Compound	Space group	Theory	Bulk modulus K [GPa]
stannite Ag2ZnSiSe4	I-42m	r2SCAN+rVV10	61
triclinic Bi24RuAs7S48	P1	r2SCAN+rVV10	27
monoclinic YNi3Ge2	C2/m	r²SCAN	143
tetragonal Nb2B	I4/mcm	r2SCAN+rVV10	233
rhombohedral Sr3Al2O6	R-3c	r2SCAN+rVV10	105
C3O2S2F4	P21/c	r2SCAN+rVV10	11
rhombohedral Hf3NbCo8	R3m	r²SCAN	190
tetragonal Hf3In4	P4/mbm	r²SCAN	87
Bi2Si3O9	P63/m	r2SCAN+rVV10	67
trigonal Ti7W6O30	P3	r²SCAN	91
monoclinic Sc6Zr2N	C2/c	r²SCAN	75
hexagonal Pt2BiSb	P-6m2	r²SCAN	127